First-principles data

With r2SCAN+rVV10, we obtain for the reaction [C2H2N3]* + HfCl4 → Cl* + [C2H2N3]HfCl3 at a full inhibitor layer of 1,2,4-triazole (bound by triazole + OH* → C2H2N3* + H2O; 3.4 per nm²) on a-SiO₂ (4.1 OH/nm²) (surface cell area 1.45 nm²) (remark: an unconfirmed saddle; one patch of a glass that a learned potential made; the slab has a lower form) a Bader charge of the reacting Si atom at the transition state of 3.27 e, a Bader charge of the reacting N atom at the transition state of -0.91 e, a Bader charge of the reacting Hf atom at the transition state of 2.46 e and a Bader charge of the reacting Cl atom at the transition state of -0.75 e.